DFT results

* Sc2InN3 [Immm], Ge substituting for N (site 1 of 2), 1 in 15: LDA (remark: doubtful: the moment doesn't fit the electron count, so bands are partly filled on this k-mesh) net spin moment of the cell 0.775 μB, largest spin moment on one atom 0.186 μB
* BeS2TeZn2(010) surface [Imm2], 3.9-Å-thick slab: r²SCAN calculated band gap 2.38 eV